Computed values

RbKBaYSe3I in P21/m was studied in Meep, on r²SCAN with the gap of HSE06, where its 193 nm transmittance as a wire-grid polarizer equals 28 %. NbTaAg₂O₆ in R3 was studied in TASK, where its computed TASK band gap indirectness (E_dir − Eg) equals 0.07 eV.